Crystal  Space group  Case  Theory  Result  expt.
GeSi5N8  Pm  +2% biaxial strain in the (001) plane  HSE06@PBE  calculated band gap 5.24 eV  -
1T-HfS2  P-3m1, No. 164  +2% (0001) biaxial strain, out-of-plane dimension fixed  PBE+D3(BJ)  lowest Γ-point phonon frequency excluding acoustic modes (imaginary reported as negative) 145.9 1/cm; orientationally averaged electronic relative permittivity εr,∞ 8.422; static refractive index n(0) averaged over directions 2.902  unstrained HfS2 (CdI2 type, P-3m1): electronic permittivity = 6.2 (in the basal plane, 298 K, infrared reflectance); unstrained HfS2 (P-3m1): refractive index = 2.49